Calculated properties

| Crystal | Symmetry | Functional | Result |
|---|---|---|---|
| Cu2MnGeS4 | I-42m, no. 121 | DFT (r2SCAN) | mean on site force constant (Cu) 65 N/m; mean on site force constant (Mn) 104 N/m; mean on site force constant (Ge) 230 N/m; mean on site force constant (S) 153 N/m |
| Zn2CoWO6 | R3, no. 146 | r2SCAN+U | mean on site force constant (Zn) 159 N/m; mean on site force constant (Co) 161 N/m; mean on site force constant (W) 605 N/m; mean on site force constant (O) 221 N/m |
| Ge3Te2Se | P3m1, no. 156 | r2SCAN+rVV10 | mean on site force constant (Ge) 65 N/m; mean on site force constant (Te) 89 N/m; mean on site force constant (Se) 63 N/m |
| ZrSe2S | P21/m, no. 11 | r2SCAN+rVV10 | mean on site force constant (Zr) 214 N/m; mean on site force constant (Se) 133 N/m; mean on site force constant (S) 141 N/m |
| Mo3S4 | P-1, no. 2 | DFT (r2SCAN) | mean on site force constant (Mo) 268 N/m; mean on site force constant (S) 195 N/m |
| Sr2Ga2O5 | Pbca, no. 61 | DFT (r2SCAN) | mean on site force constant (Sr) 120 N/m; mean on site force constant (Ga) 365 N/m; mean on site force constant (O) 199 N/m |
| Mo3Pd2N | P4132 | DFT (r2SCAN) | mean on site force constant (Mo) 203 N/m; mean on site force constant (Pd) 219 N/m; mean on site force constant (N) 208 N/m |
| Dy(OH)2Cl | P21/m, no. 11 | r2SCAN+rVV10 | mean on site force constant (Dy) 228 N/m; mean on site force constant (O) 388 N/m; mean on site force constant (H) 276 N/m; mean on site force constant (Cl) 66 N/m |
| ordered Mg0.5Cd0.25Zn0.25O | I-42m, no. 121 | DFT (r2SCAN) | mean on site force constant (Mg) 205 N/m; mean on site force constant (Cd) 164 N/m; mean on site force constant (Zn) 173 N/m; mean on site force constant (O) 195 N/m |
| Ag6TeO6 | R-3, no. 148 | DFT (r2SCAN) | mean on site force constant (Ag) 97 N/m; mean on site force constant (Te) 588 N/m; mean on site force constant (O) 177 N/m |
| Ca3Bi2Te6 | R-3m, no. 166 | r2SCAN+rVV10 | mean on site force constant (Ca) 65 N/m; mean on site force constant (Bi) 75 N/m; mean on site force constant (Te) 71 N/m |
| rock-salt CsH | Fm-3m | r2SCAN+rVV10 | mean on site force constant (Cs) 20 N/m; mean on site force constant (H) 18 N/m |
| BaMnAsO6 | P312 | r2SCAN+U | mean on site force constant (Ba) 74 N/m; mean on site force constant (Mn) 387 N/m; mean on site force constant (As) 388 N/m; mean on site force constant (O) 213 N/m |
| Cu3Au-type Pt3In | - | DFT (r2SCAN) | mean on site force constant (Pt) 144 N/m; mean on site force constant (In) 139 N/m |
| RbCrCl3 | C2/c, no. 15 | r2SCAN+U+rVV10 | mean on site force constant (Rb) 21 N/m; mean on site force constant (Cr) 134 N/m; mean on site force constant (Cl) 67 N/m |
| BaO2 | C2/c, no. 15 | DFT (r2SCAN) | mean on site force constant (Ba) 105 N/m; mean on site force constant (O) 175 N/m |
| Mn3CrO6 | R-3, no. 148 | r2SCAN+U | mean on site force constant (Mn) 268 N/m; mean on site force constant (Cr) 362 N/m; mean on site force constant (O) 203 N/m |
| Ag4SnP10 | R3m, no. 160 | DFT (r2SCAN) | mean on site force constant (Ag) 71 N/m; mean on site force constant (Sn) 99 N/m; mean on site force constant (P) 206 N/m |
| BaP3 | C2/m, no. 12 | DFT (r2SCAN) | mean on site force constant (Ba) 68 N/m; mean on site force constant (P) 156 N/m |
| GdCuO2 | P63/mmc, no. 194 | DFT (r2SCAN) | mean on site force constant (Gd) 201 N/m; mean on site force constant (Cu) 186 N/m; mean on site force constant (O) 191 N/m |
| SrBiO2F | P21/m, no. 11 | DFT (r2SCAN) | mean on site force constant (Sr) 119 N/m; mean on site force constant (Bi) 277 N/m; mean on site force constant (O) 161 N/m; mean on site force constant (F) 51 N/m |
| InAlTe3 | Cc, no. 9 | r2SCAN+rVV10 | mean on site force constant (In) 114 N/m; mean on site force constant (Al) 133 N/m; mean on site force constant (Te) 102 N/m |
| CuGeO3 | P21/c | DFT (r2SCAN) | mean on site force constant (Cu) 221 N/m; mean on site force constant (Ge) 446 N/m; mean on site force constant (O) 260 N/m |
| AlPTe4 | P-42c, no. 112 | r2SCAN+rVV10 | mean on site force constant (Al) 141 N/m; mean on site force constant (P) 180 N/m; mean on site force constant (Te) 96 N/m |
| six-layer hexagonal BaRuO3 | - | DFT (r2SCAN) | mean on site force constant (Ba) 88 N/m; mean on site force constant (Ru) 409 N/m; mean on site force constant (O) 150 N/m |
| Sr5P4 | Cmce | r2SCAN+rVV10 | mean on site force constant (Sr) 75 N/m; mean on site force constant (P) 89 N/m |
| Ca4SiN4 | P21/c, no. 14 | DFT (r2SCAN) | mean on site force constant (Ca) 136 N/m; mean on site force constant (Si) 457 N/m; mean on site force constant (N) 205 N/m |
| Li2TeO4 | P4122 | DFT (r2SCAN) | mean on site force constant (Li) 64 N/m; mean on site force constant (Te) 765 N/m; mean on site force constant (O) 240 N/m |
| C3H5NS2 | P-1, no. 2 | r2SCAN+rVV10 | mean on site force constant (C) 702 N/m; mean on site force constant (H) 228 N/m; mean on site force constant (N) 790 N/m; mean on site force constant (S) 243 N/m |
| Na2ZnSiO4 | Pc | DFT (r2SCAN) | mean on site force constant (Na) 67 N/m; mean on site force constant (Zn) 192 N/m; mean on site force constant (Si) 720 N/m; mean on site force constant (O) 279 N/m |
| SrMg14VO16 | Pmmm, no. 47 | r2SCAN+U | mean on site force constant (Sr) 347 N/m; mean on site force constant (Mg) 162 N/m; mean on site force constant (V) 308 N/m; mean on site force constant (O) 182 N/m |
| Rb2NiF4 | I4/mmm | r2SCAN+U | mean on site force constant (Rb) 51 N/m; mean on site force constant (Ni) 219 N/m; mean on site force constant (F) 82 N/m |